Calculated properties

Sn2GeSSe5, 2D form; PBEsol; unit cell dimension a 3.708 Å; unit cell dimension b 19.20 Å; out-of-plane distance between the outermost atoms 3.246 Å
In4AsN3 (P-43m); PET-MAD-S 1.6 (machine-learned potential); Voigt–Reuss–Hill shear modulus 41.41 GPa; E_VRH 109.9 GPa; c11 140.3 GPa; c12 88.19 GPa; c44 56.49 GPa; Poisson's ratio (Voigt–Reuss–Hill average) 0.327
PbCl2-type SrF2; LDA; enthalpy of formation -4.4 eV atom⁻¹; vs experiment: SrF2 (Fm-3m): formation enthalpy -290 kcal/mol
ordered Cd0.5Zn0.5S0.5Se0.5 (P3m1), (11-20) face, 4.1 Å slab; PBE; ionization energy 6.1 eV
ordered In0.5Ga0.5As (P3m1), (11-20) face, 8.4 Å slab; optB88-vdW (remark: doubtful: it includes the strain energy of another functional's geometry); surface energy per unit area 0.5 J/m^2
cadmium indium aluminum oxide CdInAlO4 (R3m), (11-20) face, 5.0 Å slab; SevenNet-0+D3(BJ) (machine-learned potential); surface energy per unit area 1.1 J/m^2
Be3Ga intermetallic (P-6m2); PBE (remark: doubtful); DOS near EF (about ±0.4 eV) 0.237 states/eV per atom
GeSb2S2Te2 (R3m), 2D form, 1 ML; rev-vdW-DF2; enthalpy of formation -0.1 eV atom⁻¹